Calculations on TaMg2LaO6 [Pc] with r2SCAN meta-GGA yield a volumetric mass density of 6.50 g/cm³ and an E_coh of 6.44 eV atom⁻¹. Calculations on Li2H4TeO6 [C2/m] with r2SCAN+D4 yield a volumetric mass density of 3.73 g/cm³ and an energy above the convex hull of competing phases of -4 meV atom⁻¹. Calculations on Cu3WSbSe3 [R3m] with r2SCAN meta-GGA yield a volumetric mass density of 6.67 g/cm³, an energy above the convex hull of competing phases of 70 meV atom⁻¹ and an E_coh of 3.94 eV atom⁻¹. Experiment gives BeF2 (amorphous, glass) a density of 1.99 g/cm³. Experiment gives BeF2 (phase not stated) a cohesive energy of 5.187 eV per atom. With r2SCAN+rVV10, we obtain for BeF2 [Cmcm] a volumetric mass density of 1.45 g/cm³, an energy above the convex hull of competing phases of 35 meV atom⁻¹ and an E_coh of 5.38 eV atom⁻¹. Calculations on Al6LiSb6I [Pmn21] with r2SCAN+rVV10 yield a volumetric mass density of 4.12 g/cm³, an energy above the convex hull of competing phases of 42 meV atom⁻¹ and an E_coh of 3.38 eV atom⁻¹. Calculations on Fe13Si3 [Pm-3m] with r2SCAN meta-GGA yield a volumetric mass density of 7.43 g/cm³, an energy above the convex hull of competing phases of 17 meV atom⁻¹, an E_coh of 4.82 eV atom⁻¹ and a density of states at the Fermi energy of 0.72 per eV per atom. With r2SCAN+rVV10, we obtain for BiSbS3 [Pnma] a volumetric mass density of 5.72 g/cm³, an energy above the convex hull of competing phases of 2 meV atom⁻¹ and an E_coh of 3.30 eV atom⁻¹. Calculations on Ta3Sr11O18 [P321] with r2SCAN meta-GGA yield a volumetric mass density of 6.00 g/cm³, an energy above the convex hull of competing phases of 38 meV atom⁻¹ and an E_coh of 6.08 eV atom⁻¹. Calculations on Sn12Cd6Mg6P23I [P1] with HSEsol yield a volumetric mass density of 4.25 g/cm³. Calculations on ReTeS [F-43m] with r2SCAN+rVV10 yield a volumetric mass density of 8.97 g/cm³, an energy above the convex hull of competing phases of -26 meV atom⁻¹ and an E_coh of 4.89 eV atom⁻¹. With r2SCAN meta-GGA, we obtain for Al2MoTiSi2 [P4/mmm] a volumetric mass density of 4.77 g/cm³, an E_coh of 4.71 eV atom⁻¹ and a density of states at the Fermi energy of 0.697 per eV per atom. Calculations on Nb4CoS4 [C2/m] with r2SCAN meta-GGA yield a volumetric mass density of 5.24 g/cm³, an E_coh of 5.62 eV atom⁻¹ and a density of states at the Fermi energy of 0.474 per eV per atom.